First-principles data

## Ni6AlTe2 [Cm], neutral Te interstitial, 36-atom cell
DFT-LDA results
N(E) within ~0.4 eV of EF: 0.706 states/eV per atom

## (112̄0)-oriented CdPb₄S₃Se₂ surface [#160], slab thickness = 8.3 Å
HSE results
average nearest-neighbour interatomic distance: 2.693 Å
z_max − z_min of the slab's atomic positions: 6.982 Å
closest atom–atom distance: 2.539 Å

## La2AuGe [P4/mmm], (110) surface, 10.3 Å film
HSE results
E_vac − EF: 3.36 eV

## ordered Cd₀.₈Hg₀.₂S₀.₂Se₀.₈ [#44], neutral Seᵢ, pure-element reservoirs, 30-atom supercell
PET-OMat-S (machine-learned potential) results
defect formation energy: 1.34 eV

## Sn₃HfZn₄O₁₂ [#2]
MACE-MPA-0 (machine-learned potential) results
formation energy per atom: -1.92 eV atom⁻¹

## GeBi4Se7 [P-3m1], Zn substituting for Bi (site 2 of 2), 1 in 12
vdW-DF2 results
remark: doubtful: it includes the strain energy of another functional's geometry
substitutional energy: 0.51 eV

## dreyerite (VBiO₄)
DSH results
theoretical band gap: 4.70 eV

## (1 0 0)-oriented AlGaSrSe₄ surface [#125], slab thickness = 15.3 Å
DFT-LDA results
electron affinity (EA): 4.33 eV

## AlCoFe [#156], neutral Fe_{Co} (8-fold site), periodic cell with 36 atoms
r²SCAN results
highest spin moment of any atom: 2.901 μ_B

## ordered Cs₂Rb₀.₅K₀.₅Sb [#187], neutral V_{Sb} (next to 8 Cs and 3 Rb), periodic cell with 32 atoms
B3PW91 results
remark: doubtful
theoretical max. energy gap near EF: 0.758 eV
theoretical HOMO-LUMO energy gap ΔEHL: 0.758 eV
cell spin magnetic moment: 1 μ_B

## (0 0 1)-oriented Zr₂Y₂N₃ surface [#12], slab thickness = 16.6 Å
GAM results
remark: doubtful: it includes the strain energy of another functional's geometry
surface energy γ: 1.68 J/m^2

## Fe2Co2PtNi3 [Pmm2]
GGA-PBEsol results
N(E) within ~0.4 eV of EF: 0.863 states/eV per atom
spin polarisation in the vicinity of the Fermi level: -44.59 %
highest spin moment of any atom: 2.903 μ_B

## CrNbP [#157], Cl_{P} (next to 6 Cr and 3 Nb), 1 of 9 replaced
GGA-PBEsol results
substitutional energy: 3.65 eV

## Hg₃PbSe₄ [#121]
GGA-PBEsol results
remark: doubtful
unit-cell parameter c: 12.55 Å

## (1 0 0)-oriented MoNbN surface [#129], slab thickness = 7.7 Å
r²SCAN results
average nearest-neighbour interatomic distance: 2.096 Å
z_max − z_min of the slab's atomic positions: 6.190 Å
closest atom–atom distance: 1.982 Å

## (0 0 1)-oriented NaAsS₂ surface [#15], slab thickness = 5.5 Å
rev-vdW-DF2 results
remark: doubtful: it includes the strain energy of another functional's geometry
surface energy γ: 0.24 J/m^2

## Ni₂Zr₅ [#15]
SevenNet-0 (machine-learned potential) results
Hill-averaged shear modulus GH: 9.63 GPa
E_VRH: 28.05 GPa
VRH Poisson's ratio: 0.456
polycrystalline longitudinal elastic wave velocity vl: 4.187 km s⁻¹
aggregate shear-wave velocity VS: 1.187 km s⁻¹
θD^el: 148.7 K

## TiMnSb [P4/nmm], (100) surface, 10.2 Å film
PET-OMat-S (machine-learned potential) results
surface energy γ: 1.39 J/m^2

## SnCdP₂ chalcopyrite, W_{Sn}, 1 of 8 replaced
GGA-PBEsol results
remark: doubtful
substitutional energy: 1.77 eV

## (0 1 0)-oriented HgAg₂SiS₃Se surface [#8], slab thickness = 7.9 Å
HSE results
electron affinity (EA): 4.16 eV

## (0 1 0)-oriented Sn₃ScMg₂ surface [#65], slab thickness = 21.4 Å
GGA-PBEsol results
N(E) within ~0.2 eV of EF: 0.479 states/eV per atom

## Ga₅Ni [#140], Pt_{Ni}, 1 of 4 replaced
r²SCAN results
unit-cell parameter a: 6.314 Å
unit-cell parameter c: 9.687 Å
⟨dNN⟩ (dopant site, 10-fold coordination): 2.647 Å
volumetric strain based on volume per atom: 2.272 %

## Ga₆Se₅S, neutral V_{Ga} (site 1 of 6) in a sheet, periodic cell with 36 atoms
HSE results
theoretical max. energy gap near EF: 1.984 eV
theoretical HOMO-LUMO energy gap ΔEHL: 0.000 eV

## (0 1 0)-oriented ordered Cd₀.₄Hg₀.₆S₀.₆Se₀.₄ surface [#44], slab thickness = 6.3 Å
r²SCAN results
E_vac − E_VBM: 5.60 eV